First-principles data

| crystal | system | theory | remark | surface reaction energy ΔE, each adsorbate in its own cell [eV] |
|---|---|---|---|---|
| CHCHCCHCHCHCC* → CHCCHCHCHCC* + CH* on Rh(100) | - | rev-vdW-DF2 | not checked against measurements | -0.53 |
| CHOH* → COH* + H* on Ir(100) | - | rev-vdW-DF2 | not checked against measurements | -0.58 |
| reaction Al(acac)I* → AlI* + acac* on Al/Cu-terminated η2-CuAl(001) (axes b < c < a) | acac: acetylacetonate | rev-vdW-DF2 | this method puts whole depositions too far uphill | 1.01 |
| HI* dissociation into H* and I* on CH2CHCH2-covered Mo(110) (CH2CHCH2 coverage 2.7 nm⁻²) | A = 1.12 nm² | r²SCAN+rVV10//rev-vdW-DF2 | not checked against measurements | -2.67 |